First-principles data

When an O atom (neighbours Ga at 1.90 Å (which has 4 O), In at 2.05 Å (5 O), In at 2.16 Å (5 O); 2.36 Å from the defect) at interstitial H (charge -1; as H on metal; nearest metals Ga at 1.7 Å, In at 1.9 Å, Ga at 2.9 Å, Ga at 3.0 Å and In at 3.5 Å) in amorphous indium-gallium oxide (1:1 In:Ga) is calculated with LAK ΔSCF on r²SCAN geometries (remark: not checked against measurements; a learned potential made the glass; usually not the lowest form at this charge; without the cell's charged background, about 0.2 eV higher per unit of positive charge), the O 1s XPS binding energy shift vs. the mean over O atoms in the defect-free film is -0.62 eV. We ran HSE06 ΔSCF on r²SCAN geometries on an O atom (neighbours Zn at 1.95 Å (which has 4 O), Zn at 2.12 Å (4 O), In at 2.19 Å (5 O), In at 2.35 Å (6 O); 2.2 Å from the defect) at an O vacancy (charge +2; the missing O was bonded to 1 In and 4 Zn; nearest metals Zn at 2.0 Å, Zn at 2.1 Å, Zn at 2.3 Å, In at 2.4 Å and Zn at 3.0 Å) in amorphous indium-zinc oxide (1:3 In:Zn) (remark: not checked against measurements; a learned potential made the glass; includes a lasting rearrangement of the glass; without the cell's charged background, about 0.2 eV higher per unit of positive charge) and found that its O 1s XPS binding energy shift vs. the mean over O atoms in the defect-free film is 0.08 eV. When an O atom (bonded to 1 Ga at 1.85 Å, 2 Zn at 1.91 to 2.08 Å and 1 In at 2.40 Å; 2.4 Å from the defect's centre; 3.5 Å into the amorphous InGaZn4O7 from the interface) at an O vacancy (charge +2; 2.7 Å into the amorphous InGaZn4O7 from the interface) in a stack of a-HfO₂ on a-InGaZn₄O₇ is calculated with HSE06 ΔSCF (remark: atoms' shifts narrowly missed their lab check; one small model of the interface; includes a wider rearrangement of the stack), the ΔBE(O 1s) vs. the interior mean of defect-free amorphous InGaZn₄O₇ is 0.74 eV. We ran HSE06 ΔSCF on r²SCAN+rVV10 geometries on an O atom (bonded to 2 Si of the surface) of reacted N2O (split into N2 (with no bond to the surface) and O (on Si)) on Si(100)-(2×1):H,NH₂ with one of each on every dimer and all NH₂ along the same edge of the row (at a coverage of 0.85/nm²) (remark: not checked against measurements; other products may be lower) and found that its ΔBE(O 1s) vs. O bonded to N in N₂O(g) is -6.35 eV. When an O atom (bonded to 3 Al at 1.78 to 1.91 Å; 5.5 Å into the amorphous Al2O3 from the interface) in a stack of amorphous HfO2 on amorphous Al2O3 is calculated with HSE06 ΔSCF (remark: atoms' shifts narrowly missed their lab check; one small model of the interface), the O 1s binding energy shift relative to the average inside the amorphous Al₂O₃ is 0.09 eV. When an O atom (bonded to 1 Ti at 1.84 Å and 1 Ta at 1.92 Å with an angle of 153°; 3.5 Å from the defect's centre; 2.0 Å into the amorphous Ta2O5 from the electrode's outer plane) at interstitial H (2.4 Å into the amorphous Ta2O5 from the electrode's outer plane) in a stack of TiN(001)/amorphous Ta₂O₅/TiN(001) with an excess of 5.2 O atoms nm⁻² is calculated with r²SCAN ΔSCF (remark: atoms' shifts narrowly missed their lab check; one small model of the interface), the O 1s binding energy shift with respect to the same atom without the defect is 0.35 eV. When an O atom (bonded to 3 Al at 1.74 to 1.83 Å; 3.4 Å from the defect's centre; 1.4 Å into the amorphous Al2O3 from the interface at the N face (000-1) of GaN) at an N dangling bond (backed by three Ga) with O in place of the N (charge 0; 1.2 Å into the GaN from the interface at the N face (000-1) of GaN) in a stack of Al₂O₃-on-GaN heterostructure with (0001) substrate orientation is calculated with HSE06 ΔSCF (remark: atoms' shifts narrowly missed their lab check; one small model of the interface; the glass has partly ordered), the O 1s binding energy shift with respect to the same atom without the defect is -0.07 eV. When the hydrogen interstitial complexed with substitutional chlorine on the oxygen site (Hᵢ–Cl_O) in cuprite (copper(I) oxide) (charge -2, atom: O with 5 Cu at 1.86 to 2.34 Å, part of the defect) is calculated with HSE06 ΔSCF on r²SCAN geometries (remark: such values missed their lab check), the O 1s core-level shift (CLS) referenced to the ideal bulk crystal is -2.78 eV. We ran r²SCAN ΔSCF on the hydrogen interstitial complexed with substitutional calcium on the aluminum site (Hᵢ–Ca_Al) in sapphire (aluminum oxide) (charge 0, atom: O with 1 H at 0.98 Å, 3 Al at 1.91 to 2.14 Å and 1 Ca at 2.37 Å, 1.0 Å from the defect) (remark: such values missed their lab check) and found that its O 1s core-level shift (CLS) referenced to the ideal bulk crystal is 1.95 eV, its initial-state term of ΔE_B(O 1s) (defective minus perfect crystal) is 1.75 eV and its final-state term of the O 1s CLS (referenced to the defect-free bulk) is 0.20 eV. When an O atom (bonded to 2 Si at 1.64 Å with an angle of 123°; 2.7 Å from the defect's centre; 3.6 Å into the amorphous SiO2 from the interface) at a Si dangling bond (backed by three O) with added OH (charge 0; 4.5 Å into the amorphous SiO2 from the interface) in a stack of SiO₂/Si₀.₇₅Ge₀.₂₅(110) strained to Si is calculated with PBEsol ΔSCF on HSE06 geometries (remark: atoms' shifts narrowly missed their lab check; one small model of the interface), the O 1s binding energy shift with respect to the same atom without the defect is 0.36 eV, the ΔE_B^initial(O 1s) vs. the same atom without the defect is 0.43 eV and the final-state term of ΔE_B(O 1s) relative to the same atom in the defect-free model is -0.07 eV. We ran HSE06 ΔSCF on r²SCAN geometries on an O atom (of a hydroxyl; neighbours In at 2.11 Å (which has 6 O), In at 2.20 Å (6 O), In at 2.33 Å (6 O); H at 0.974 Å; 0.97 Å from the defect) at interstitial H (charge +1; as a hydroxyl; nearest metals In at 2.5 Å, In at 2.6 Å, In at 2.6 Å, In at 3.0 Å and In at 3.4 Å) in amorphous In₂O₃ (a-In₂O₃) (remark: a learned potential made the glass; without the cell's charged background, about 0.2 eV higher per unit of positive charge) and found that its O 1s XPS binding energy shift vs. the mean over O atoms in the defect-free film is 2.40 eV. When an O atom (neighbours Ga at 1.90 Å (which has 4 O), In at 2.28 Å (5 O), In at 2.34 Å (6 O), In at 2.35 Å (5 O); 2.48 Å from the defect) at an O vacancy (charge 0; the missing O was bonded to 4 In; nearest metals In at 1.7 Å, In at 2.1 Å, In at 2.1 Å, In at 2.3 Å and Ga at 3.3 Å) in non-crystalline In–Ga–Zn oxide with [In]:[Ga]:[Zn] = 3:2:1 is calculated with r²SCAN ΔSCF (remark: not checked against measurements; a learned potential made the glass), the O 1s XPS binding energy shift vs. the mean over O atoms in the defect-free film is -0.24 eV.